Calculated properties

With LDA, we obtain for the (110) surface of FeRu₂Nb (space group P4/mmm) (d_slab = 6.6 Å) (remark: doubtful: it includes the strain energy of another functional's geometry) a surface energy of 2.6 J/m².

With TM, we obtain for the (001) surface of PdCu2 (space group I4/mmm) (13.4 Å film) (remark: doubtful: it includes the strain energy of another functional's geometry) a surface energy of 2.2 J/m².

Calculations on the (010) surface of Tl₂KBr₃ (space group Immm) (d_slab = 6.5 Å) with r²SCAN+SOC (remark: doubtful: it includes the strain energy of another functional's geometry) yield a surface energy of 0.1 J/m².

Calculations on the (110) surface of Au₂Yb (space group I4/mmm) (d_slab = 7.8 Å) with r²SCAN+D4 (remark: doubtful: it includes the strain energy of another functional's geometry) yield a surface energy of 0.9 J/m².

Calculations on the (101) surface of AgSr₂ (space group I4/mcm) (d_slab = 10.5 Å) with HSE06 (remark: doubtful: it includes the strain energy of another functional's geometry) yield a surface energy of 0.4 J/m².

With PBEsol, we obtain for the (001) surface of MoRh2 (space group Pnma) (16.4 Å film) a surface energy of 3.2 J/m².

Calculations on the (110) surface of PdMn₂Hf₃ (space group P4/mmm) (d_slab = 4.5 Å) with r2SCAN (remark: doubtful: the reference from which the result counts may be unsound) yield a surface energy of 1.7 J/m².

Calculations on the (100) surface of Ni₃PtFe₃ (space group I4mm) (d_slab = 6.4 Å) with PET-OMat-S (machine-learned potential) (remark: doubtful: the cell's symmetry or starting geometry may have kept it from a lower structure) yield a surface energy of 2.3 J/m².